DFT results

According to PBEsol, Ag8In3Sn [R3m] (+3% uniaxial strain along [0001], other dimensions held) has a density of states within about 0.4 eV of the Fermi level of 0.354 states/eV per atom, an energy relative to the unstrained cell of 6.168 meV/atom and a uniaxial stress, positive in tension of 3.391 GPa.
At the PBEsol level, Ag$_3$SbO$_4$ [No. 15] shows a density of states within about 0.4 eV of the Fermi level of 0.293 states/eV per atom.
At the MS-PBEl level, VRu$_3$O$_8$ [No. 12] (at 5 GPa) (remark: doubtful: it relaxed to a cell whose proportions differ from the given one's by over 8%) shows a density of states within about 0.4 eV of the Fermi level of 0.628 states/eV per atom.
At the r2SCAN level, NbFe$_2$Co$_8$ [No. 12] (+5.4% shear strain between [010] and [100]) shows a density of states within about 0.4 eV of the Fermi level of 0.849 states/eV per atom, a spin polarisation near the Fermi level of -48.92 % and a largest spin moment on one atom of 2.791 μB.
At the WC level, TiCoRhSi [Cmmm] (+2% biaxial strain in the (001) plane, other dimensions held) shows a density of states within about 0.4 eV of the Fermi level of 0.674 states/eV per atom.
According to PBEsol, MgZrNi$_2$ [No. 225] has a density of states within about 0.4 eV of the Fermi level of 0.731 states/eV per atom.
According to PBEsol, W$_3$MoCu$_2$Co$_{10}$ [No. 123] (at 5 GPa) has a density of states within about 0.4 eV of the Fermi level of 0.997 states/eV per atom and a spin polarisation near the Fermi level of -9.07 %.
At the LDA level, Hf4Pd4BiSb3 [Fmm2] shows a density of states within about 0.4 eV of the Fermi level of 0.649 states/eV per atom.
At the GAM level, ZrMoSn$_2$S$_8$ [No. 12] (+2.4% uniaxial strain along [100], other dimensions held) shows a density of states within about 0.4 eV of the Fermi level of 0.473 states/eV per atom.
According to r2SCAN, In$_5$GaTe$_8$ [No. 82] (at 1 GPa) has a density of states within about 0.4 eV of the Fermi level of 0.267 states/eV per atom.
At the vdW-DF3-opt2 level, TiSe [No. 62] shows a density of states within about 0.4 eV of the Fermi level of 0.647 states/eV per atom.
According to HSE06, FePd$_8$Cu$_2$ [No. 12] (-2% biaxial strain in the (001) plane) has a density of states within about 0.4 eV of the Fermi level of 0.390 states/eV per atom, a spin polarisation near the Fermi level of -45.67 % and a largest spin moment on one atom of 3.856 μB.